First-principles data

Ag$_2$BeSnTe$_4$ [I$\bar{4}$2m], neutral Te-site vacancy (V$_\text{Te}$), tellurium-rich environment / r2SCAN+rVV10 / defect formation enthalpy ΔH$_f$: 1.41 eV